DFT results

Cu<sub>2</sub>CdSiTe<sub>2</sub>S<sub>2</sub> (space group Fmm2), T/K = 300 by r2SCAN meta-GGA -> cubic force at classical thermal amplitudes (% of harmonic) 21, 4ph percentage of the scattering rate of heat-carrying modes 15, percentage contribution of tunneling to thermal conductivity 4
Cs<sub>3</sub>P<sub>6</sub>N<sub>11</sub> (space group P4<sub>1</sub>32), T/K = 600 by r2SCAN meta-GGA -> cubic force at classical thermal amplitudes (% of harmonic) 16, 4ph percentage of the scattering rate of heat-carrying modes 8, percentage contribution of tunneling to thermal conductivity 36
Na<sub>2</sub>PtO<sub>3</sub> (space group Fddd), T/K = 600 by r2SCAN meta-GGA -> cubic force at classical thermal amplitudes (% of harmonic) 22, 4ph percentage of the scattering rate of heat-carrying modes 13, percentage contribution of tunneling to thermal conductivity 11
GeTeSe (space group P2<sub>1</sub>/m), T/K = 300 by r2SCAN+rVV10 -> cubic force at classical thermal amplitudes (% of harmonic) 20, 4ph percentage of the scattering rate of heat-carrying modes 10, percentage contribution of tunneling to thermal conductivity 5
Sr<sub>4</sub>OI<sub>6</sub> (space group P6<sub>3</sub>mc), T/K = 300 by r2SCAN+rVV10 -> cubic force at classical thermal amplitudes (% of harmonic) 20, 4ph percentage of the scattering rate of heat-carrying modes 11, percentage contribution of tunneling to thermal conductivity 24
BaP15 (space group P-1), at 300 K by r2SCAN+rVV10 -> cubic force at classical thermal amplitudes (% of harmonic) 17, 4ph percentage of the scattering rate of heat-carrying modes 6, percentage contribution of tunneling to thermal conductivity 5
Li<sub>2</sub>TaNbO<sub>4</sub> (space group P-6m2), T/K = 600 by r2SCAN meta-GGA -> cubic force at classical thermal amplitudes (% of harmonic) 16, 4ph percentage of the scattering rate of heat-carrying modes 20, percentage contribution of tunneling to thermal conductivity 3
beta-MoB2 (space group R-3m), at 300 K by r2SCAN meta-GGA -> cubic force at classical thermal amplitudes (% of harmonic) 13, 4ph percentage of the scattering rate of heat-carrying modes 1, percentage contribution of tunneling to thermal conductivity 0.00
orthorhombic Ba2NbWN5 (space group Cmc2_1), temp. 300 K by r2SCAN meta-GGA -> cubic force at classical thermal amplitudes (% of harmonic) 14, 4ph percentage of the scattering rate of heat-carrying modes 6, percentage contribution of tunneling to thermal conductivity 5
Sr<sub>3</sub>BiP (space group Pnma), T/K = 300 by r2SCAN+rVV10 -> cubic force at classical thermal amplitudes (% of harmonic) 20, 4ph percentage of the scattering rate of heat-carrying modes 14, percentage contribution of tunneling to thermal conductivity 14
MgCdTeSe (space group R3m), T/K = 300 by r2SCAN+rVV10 -> cubic force at classical thermal amplitudes (% of harmonic) 23, 4ph percentage of the scattering rate of heat-carrying modes 24, percentage contribution of tunneling to thermal conductivity 1
MgSe (space group R3m), at 300 K by r2SCAN+rVV10 -> cubic force at classical thermal amplitudes (% of harmonic) 22, 4ph percentage of the scattering rate of heat-carrying modes 17, percentage contribution of tunneling to thermal conductivity 0.00